DFT results

When BaWSe4 (I4_1/a) is calculated with GW (G0W0 from r2SCAN), the theoretical smallest direct gap is 2.221 eV.